Simulation summary

Ba2SbCl (Pnma) | r2SCAN+rVV10 | atomic volume 39.1 Å³/atom